First-principles data

crystal, symmetry, system, method, remark, formation energy from the elements [eV atom⁻¹], experiment
Ta3Ru4Al, "R-3m, no. 166", -, HSE06, doubtful: it includes the strain energy of another functional's geometry, -0.71, -
Au5Sn, R32, -, PBEsol, -, -0.06, "formation enthalpy -34.8 kJ/mol, or -0.0601 eV/atom (ζ′, hcp)"
BiNbO4 (bismuth niobate), "P-1, no. 2", -, N12, doubtful: it includes the strain energy of another functional's geometry, -2.14, -
Ti2Pt2InSb, "I-42d, no. 122", -, PET-OMat-S+D3(BJ) (machine-learned potential), -, -0.73, -
Cs2CdAsH, "P21/m, no. 11", -, r²SCAN, -, -0.43, -
ordered Ta1.75Nb0.25C, "Pm, no. 6", -, PET-OMat-S (machine-learned potential), -, -0.60, -
Mo2ReS4Se2, Cm, "sheet, 1 layer", r2SCAN+D3(BJ), -, -0.65, -
ordered Mg0.5Cd0.5CuO2, "Cmmm, no. 65", -, PBEsol, doubtful: the cell's symmetry or starting geometry may have kept it from a lower structure, -1.14, -
NbMoTi2O8, C222, -, PBEsol, -, -2.67, -
ScInGaAlO6, "R3, no. 146", -, HSE06, -, -2.54, -
MgIn2SiO6, I4/m, -, LDA, -, -2.34, -
MgHf2Zr, "P4mm, no. 99", -, r2SCAN+SOC, doubtful: it includes the strain energy of another functional's geometry, 0.02, -
Ti6CoCu, "I4/mmm, no. 139", -, PBEsol, -, -0.13, -
LaTaN2O, "Fmmm, no. 69", -, PBEsol, -, -2.08, -
ordered Hg0.4Mg0.6Se0.6Te0.4, "Cm, no. 8", -, PBEsol, -, -0.68, -
ordered TaPtAl0.25In0.75, "P-43m, no. 215", -, PET-OMat-S (machine-learned potential), -, -0.45, -
Y2CS, "P63/mmc, no. 194", -, SevenNet-0 (machine-learned potential), -, -1.30, -
MgAsTe2Br, C2/m, -, HSE06, -, -0.65, -
Hf5NbN6, "R32, no. 155", -, HSE06, -, -1.65, -
RbNa2Au3Sb2, "R-3m, no. 166", -, WC, doubtful: it includes the strain energy of another functional's geometry, -0.38, -
La2Sc2N2O3, "Cm, no. 8", -, mBEEF, doubtful: it includes the strain energy of another functional's geometry, -2.68, -
Sr2Ca2MgIn3, "R3m, no. 160", -, r2SCAN+SOC, doubtful: it includes the strain energy of another functional's geometry, -0.45, -
Co2Pt2Cu, "Imm2, no. 44", -, r²SCAN, -, -0.03, -
Ta3Al2C, "P4132, no. 213", -, MS1, doubtful: it includes the strain energy of another functional's geometry, -0.43, -
TaMnNi5Rh, "Pmmm, no. 47", -, BEEF-vdW, -, -0.26, -
MoOBrCl3, "P1, no. 1", -, r2SCAN+rVV10, -, -1.28, -
Sn2Se3 (tin sesquiselenide), "P-3m1, no. 164", "ultrathin sheet, 1-layer", rVV10, -, -0.29, -
TaRuO4, "I41md, no. 109", -, PBEsol, doubtful, -2.04, -
Ag2HgSiSeTe3, "Cm, no. 8", -, r²SCAN, -, -0.18, -
BaZrF6 (barium hexafluorozirconate), "Cmme, no. 67", -, r²SCAN, -, -4.19, -
PbSnSSe, "R-3m, no. 166", -, MACE-MPA-0 (machine-learned potential), -, -0.49, -
ordered HgSn0.5Si0.5P2, "Ama2, no. 40", -, PBEsol, -, 0.00, -